LiBaSrO6I [No. 146]
functional: MACE-MPA-0 (machine-learned potential)
remark: without LO-TO splitting
highest optical phonon frequency at Γ: 664 cm-1

In2GaN3 [P-3m1], at 5 GPa
functional: r2SCAN
remark: without LO-TO splitting
highest optical phonon frequency at Γ: 606 cm-1